{"formula": "zirconium disilicide", "sg": "Cmcm", "case": "interstitial helium atom, in a 1 bar helium atmosphere, barring compound formation", "xc": "RPBE on rescaled r²SCAN geometries", "remark": "not checked against measurements", "common logarithm of the equilibrium He-to-host atom ratio in solid solution at 100 °C": -50.2, "common logarithm of the equilibrium He-to-host atom ratio in solid solution at 400 °C": -31.0, "common logarithm of the equilibrium He-to-host atom ratio in solid solution at 800 °C": -22.0}
{"formula": "trinickel silicide", "sg": "Pm-3m", "case": "interstitial helium atom, in a 1 bar helium atmosphere, barring compound formation", "xc": "r²SCAN+rVV10 on rescaled r²SCAN geometries", "remark": "not checked against measurements", "common logarithm of the equilibrium He-to-host atom ratio in solid solution at 100 °C": -76.6, "common logarithm of the equilibrium He-to-host atom ratio in solid solution at 400 °C": -45.2, "common logarithm of the equilibrium He-to-host atom ratio in solid solution at 800 °C": -30.6}